silanol-terminated α-quartz SiO$_{2}$(0001) slab (geminal SiOH: 9.7 nm⁻²), surface O atom (bonded to H, and to N of the adsorbate; accepting an H bond from O, donating an H bond to O; 0.5 Å above the adsorbate-free surface's top heavy atom) beside reacted NH (turned into H2NO (with OH from the slab, on Si)), at a coverage of 0.70/nm² / PBEsol ΔSCF on r2SCAN+rVV10 geometries (remark: its lab check passed, but had no case like this; other products may be lower) / O 1s core-electron binding energy (CEBE) from the adsorbate-free substrate's vacuum level on a scale anchored to one measured line 539.26 eV / O 1s binding energy shift relative to the substrate peak 1.28 eV